We ran rev-vdW-DF2 on solid C2H4Cl6Si2 (SMILES Cl[Si](Cl)(Cl)CC[Si](Cl)(Cl)Cl) (crystal of discrete molecules packed in P21/c, 2 f.u. in the primitive cell) and found that its mean Si-Cl bond length is 2.052 Å, its mean Si-C bond length is 1.866 Å, its shortest intermolecular Cl-Cl contact is 3.39 Å, its shortest intermolecular Cl-Si contact is 4.19 Å and its shortest intermolecular Cl-C contact is 3.80 Å.
We ran rev-vdW-DF2 on solid C3H9Cl3N2Si (SMILES CN(C)N(C)[Si](Cl)(Cl)Cl) (crystal of discrete molecules packed in P21/c, 4 f.u. in the primitive cell) and found that its mean Si-Cl bond length is 2.061 Å, its mean Si-N bond length is 1.682 Å, its shortest intermolecular Cl-H contact is 2.84 Å, its shortest intermolecular Cl-Cl contact is 3.49 Å and its shortest intermolecular N-H contact is 2.73 Å.